Simulation summary

MgSnN2 in R3m
functional: revPBE+D3(BJ)
bulk modulus: 116 GPa

fcc gold
functional: LDA
bulk modulus: 194 GPa
experiment: bulk modulus 172 GPa

C2GeW in #156
functional: PET-OMat-S (machine-learned potential)
bulk modulus: 186 GPa

AlMg2O6V in #9
functional: PET-OMat-S (machine-learned potential)
bulk modulus: 104 GPa